Formula	Space group	System	Functional	Result
TiSeS4	P2/m, monoclinic	-	DD-RSH-CAM	calculated band gap 1.0 eV
AlB2	P6/mmm, hexagonal	uniaxial strain ε = -1% along [1-100]	HSE12	volume 8 Å³/atom